amorphous In-Zn-O with In:Zn = 1:5, O atom (bonded to 4 Zn; 3.47 Å from the defect) at interstitial H (charge -1; as H on metal; nearest metals Zn at 1.6 Å, Zn at 1.7 Å, Zn at 2.9 Å, Zn at 3.2 Å and Zn at 3.2 Å)
functional: HSE06 on r2SCAN geometries
remark: such values missed their lab check; a learned potential made the glass; usually not the lowest form at this charge; includes a lasting rearrangement of the glass
quadrupole coupling C_Q of ¹⁷O: -1.52 MHz

amorphous 1:2:1 indium-gallium-zinc oxide, O atom (bonded to 1 In, 1 Ga and 2 Zn; to 1 In, 1 Ga and 1 Zn without the defect; 2.88 Å from the defect) at an O vacancy with one H 3.3 Å away (charge -1; as H on metal; the missing O was bonded to 2 Ga and 1 Zn; the metals nearest to the vacant site are In at 1.5 Å, Ga at 1.8 Å, Zn at 2.1 Å, In at 3.2 Å and Ga at 3.3 Å)
functional: r²SCAN
remark: such values missed their lab check; a learned potential made the glass; metals trap two of the electrons, and in HSE06 such forms are almost never as stable as charge +1
quadrupole coupling C_Q of ¹⁷O: -2.49 MHz
field-gradient asymmetry η: 0.75

amorphous In-Zn oxide (In:Zn = 5:1), O atom (bonded to 3 In and 1 Zn; 2.85 Å from the defect) at interstitial H (charge -1; as a hydroxyl; nearest metals In at 2.4 Å, Zn at 2.5 Å, In at 2.7 Å, In at 2.9 Å and In at 2.9 Å)
functional: LAK on r2SCAN geometries
remark: such values missed their lab check; a learned potential made the glass; it may ionize in a larger cell; metals trap two of the electrons, and in HSE06 such forms are almost never as stable as charge +1
quadrupole coupling C_Q of ¹⁷O: 2.56 MHz

amorphous Ga-Zn-O with Ga:Zn = 5:1, O atom (bonded to 2 Ga and 1 Zn; 2.58 Å from the defect) at an O vacancy holding two H (charge +2; as one H on metal and a hydroxyl; the missing O was bonded to 3 Ga; nearest metals Ga at 1.8 Å, Ga at 2.0 Å, Ga at 2.2 Å, Ga at 3.1 Å and Zn at 3.6 Å)
functional: HSE06 on r2SCAN geometries
remark: such values missed their lab check; a learned potential made the glass
quadrupole coupling C_Q of ¹⁷O: 5.52 MHz

amorphous Ga-Zn-O with Ga:Zn = 2:1, O atom (bonded to 3 Ga and 1 Zn; to 2 Ga and 1 Zn without the defect; 3.95 Å from the defect) at an O vacancy (charge +2; the missing O was bonded to 2 Ga and 1 Zn; nearest metals Ga at 2.0 Å, Ga at 2.3 Å, Zn at 2.5 Å, Ga at 3.1 Å and Ga at 3.4 Å)
functional: r²SCAN
remark: such values missed their lab check; a learned potential made the glass; includes a lasting rearrangement of the glass; the sign means little, as η is near 1
quadrupole coupling C_Q of ¹⁷O: 3.27 MHz
field-gradient asymmetry η: 0.99

amorphous In-Zn-O with In:Zn = 1:2, O atom (bonded to 1 In and 3 Zn; 2.74 Å from the defect) at interstitial H (charge -1; as H on metal; nearest metals Zn at 1.6 Å, In at 2.2 Å, Zn at 2.4 Å, In at 3.1 Å and Zn at 3.1 Å)
functional: r²SCAN
remark: such values missed their lab check; a learned potential made the glass; usually not the lowest form at this charge
quadrupole coupling C_Q of ¹⁷O: -2.51 MHz
field-gradient asymmetry η: 0.36

amorphous 3:2:1 indium-gallium-zinc oxide, O atom (neighbours Ga at 1.95 Å (which has 3 O), In at 2.14 Å (5 O), In at 2.15 Å (6 O), In at 2.36 Å (6 O); 3.03 Å from the defect) at an O vacancy holding one H (charge +1; as H on metal; the missing O was bonded to 1 In, 1 Ga and 2 Zn; nearest metals Ga at 1.9 Å, Zn at 2.3 Å, In at 2.5 Å, Zn at 2.6 Å and Ga at 3.2 Å)
functional: HSE06 on r2SCAN geometries
remark: such values missed their lab check; a learned potential made the glass; includes a lasting rearrangement of the glass; the sign means little, as η is near 1
quadrupole coupling C_Q of ¹⁷O: 2.42 MHz
field-gradient asymmetry η: 0.97

amorphous 4:1:1 indium-gallium-zinc oxide, O atom (bonded to 3 In and 1 Ga at 1.89 to 2.54 Å), quenched, defect-free, sample ID 6
functional: LAK on r2SCAN geometries
remark: such values missed their lab check; a learned potential made the glass
quadrupole coupling C_Q of ¹⁷O: -3.05 MHz

amorphous In-Ga-Zn oxide (In:Ga:Zn = 1:1:2), O atom (bonded to 1 In and 2 Ga; 3.69 Å from the defect) at an O vacancy with one H 4.8 Å away (charge -1; as H on metal; the missing O was bonded to 1 In and 2 Zn; the metals nearest to the vacant site are In at 1.4 Å, Zn at 2.0 Å, Zn at 2.5 Å, Zn at 3.1 Å and Zn at 3.3 Å)
functional: LAK on r2SCAN geometries
remark: such values missed their lab check; a learned potential made the glass; metals trap two of the electrons, and in HSE06 such forms are almost never as stable as charge +1
quadrupole coupling C_Q of ¹⁷O: 4.71 MHz

amorphous In-Ga-O with In:Ga = 2:1, O atom (bonded to 3 In and 1 Ga; 3.43 Å from the defect) at an O vacancy holding one H (charge -1; as H on metal; the missing O was bonded to 2 In and 2 Ga; nearest metals In at 1.6 Å, In at 2.0 Å, Ga at 2.2 Å, Ga at 3.0 Å and Ga at 3.3 Å)
functional: HSE06 on r2SCAN geometries
remark: such values missed their lab check; a learned potential made the glass; it may ionize in a larger cell; metals trap two of the electrons, and in HSE06 such forms are almost never as stable as charge +1; includes a lasting rearrangement of the glass
quadrupole coupling C_Q of ¹⁷O: -2.07 MHz

amorphous In-Ga-O with In:Ga = 1:2, O atom (bonded to 1 In and 2 Ga; 3.44 Å from the defect) at interstitial H (charge -1; as a hydroxyl; nearest metals Ga at 2.4 Å, Ga at 2.5 Å, Ga at 2.5 Å, In at 2.9 Å and Ga at 3.2 Å)
functional: LAK on r2SCAN geometries
remark: such values missed their lab check; a learned potential made the glass; metals trap two of the electrons, and in HSE06 such forms are almost never as stable as charge +1
quadrupole coupling C_Q of ¹⁷O: 5.80 MHz

amorphous 3:1:1 indium-gallium-zinc oxide, O atom (bonded to 2 In and 1 Zn at 2.00 to 2.12 Å), quenched, defect-free, sample ID 7
functional: r2SCAN with semicore states
remark: such values missed their lab check; a learned potential made the glass
quadrupole coupling C_Q of ¹⁷O: 5.41 MHz

amorphous Ga-Zn-O with Ga:Zn = 1:1, O atom (bonded to 2 Ga and 2 Zn; to 1 Ga and 2 Zn without the defect; 3.90 Å from the defect) at an O vacancy holding two H (charge 0; as two H on metals; the missing O was bonded to 2 Ga and 1 Zn; nearest metals Ga at 1.8 Å, Zn at 2.0 Å, Zn at 3.0 Å, Zn at 3.1 Å and Ga at 3.2 Å)
functional: r²SCAN
remark: such values missed their lab check; a learned potential made the glass; includes a lasting rearrangement of the glass
quadrupole coupling C_Q of ¹⁷O: -3.93 MHz
field-gradient asymmetry η: 0.49

amorphous In-Ga-Zn oxide (In:Ga:Zn = 2:1:2), O atom (neighbours In at 2.02 Å (which has 5 O), In at 2.16 Å (5 O), In at 2.24 Å (4 O); 3.88 Å from the defect) at an O vacancy holding one H (charge -1; as H on metal; the missing O was bonded to 3 In and 1 Ga; nearest metals Ga at 1.8 Å, In at 2.2 Å, In at 2.4 Å, In at 2.5 Å and Ga at 3.4 Å)
functional: HSE06 on r2SCAN geometries
remark: such values missed their lab check; a learned potential made the glass; it may ionize in a larger cell; metals trap two of the electrons, and in HSE06 such forms are almost never as stable as charge +1
quadrupole coupling C_Q of ¹⁷O: -2.88 MHz
field-gradient asymmetry η: 0.73

amorphous 10:1:1 indium-gallium-zinc oxide, O atom (bonded to 3 In at 2.03 to 2.12 Å), quenched, defect-free, sample ID 5
functional: r2SCAN with semicore states
remark: such values missed their lab check; a learned potential made the glass
quadrupole coupling C_Q of ¹⁷O: 4.56 MHz

amorphous Ga-Zn-O with Ga:Zn = 1:2, O atom (neighbours Zn at 1.92 Å (which has 4 O), Zn at 1.93 Å (4 O), Zn at 2.02 Å (3 O), Zn at 2.06 Å (5 O); 3.53 Å from the defect) at an O vacancy (charge 0; the missing O was bonded to 1 Ga and 3 Zn; nearest metals Zn at 1.7 Å, Zn at 1.8 Å, Zn at 1.9 Å, Ga at 3.0 Å and Zn at 3.2 Å)
functional: HSE06 on r2SCAN geometries
remark: such values missed their lab check; a learned potential made the glass; includes a lasting rearrangement of the glass
quadrupole coupling C_Q of ¹⁷O: -1.82 MHz
field-gradient asymmetry η: 0.65